DFT results

PBE gives Ag6NbVO8 (C2) (remark: doubtful: it includes the strain energy of another functional's geometry) an energy of mixing from Ag3VO4 and Ag3NbO4 in the C2/c structure of 1.229 meV/atom.